Calculated properties

LaRh3C (Pm-3m); r2SCAN; interband ε2 (3 eV): 16; interband ε2 (5 eV): 13
Sc4CoAs (No. 62); r2SCAN; volume: 19 Å³ per atom
Ba2CaZn (No. 123); r2SCAN; energy of formation: -0.1 eV per atom
Ta4Zn5 (No. 139); r2SCAN; energy of formation: -0.1 eV per atom
Sc2Pd3Au3 (R32); r2SCAN; resistivity times mean free path along worst axis: 16.1 ×10⁻¹⁶ Ω m²
CaTi2N3 (Immm); r2SCAN; wavelength (dip in reflectance): 530 nm; reflectance (dip in reflectance): 25 %
Cs2ThPuS4 (No. 10); r²SCAN+rVV10; states at the Fermi level per eV per atom of its element (Th 6d): 0.34; states at the Fermi level per eV per atom of its element (Th 5f): 0.094; states at the Fermi level per eV per atom of its element (Pu 6d): 0.33; states at the Fermi level per eV per atom of its element (Pu 5f): 2.02; states at the Fermi level per eV per atom of its element (S 3p): 0.027
TaNiIrAl (F-43m); r2SCAN; site moments (Ta): 0.15 μB; site moments (Ni): 0.52 μB; site moments (Ir): 0.13 μB
La6MnBr10 (No. 2); r²SCAN+rVV10; mean electron mass: 21.00 electron masses
Zr4InGaN2 (No. 187); r2SCAN; elastic constant (C11): 274 GPa; elastic constant (C12): 86.1 GPa; elastic constant (C13): 93.1 GPa; elastic constant (C33): 255 GPa; elastic constant (C44): 101 GPa
LaVOTe2 (C2/m); r2SCAN; states at the Fermi level per eV per atom of its element (La 5d): 0.063; states at the Fermi level per eV per atom of its element (La 4f): 0.038; states at the Fermi level per eV per atom of its element (V 3d): 1.30; states at the Fermi level per eV per atom of its element (O 2p): 0.10; states at the Fermi level per eV per atom of its element (Te 5s): 0.004; states at the Fermi level per eV per atom of its element (Te 5p): 0.18
cubic K2TeCl6; HSE06; theoretical least direct gap: 3.42 eV; theoretical band gap with spin-orbit coupling: 3.00 eV; theoretical least direct gap with spin-orbit coupling: 3.31 eV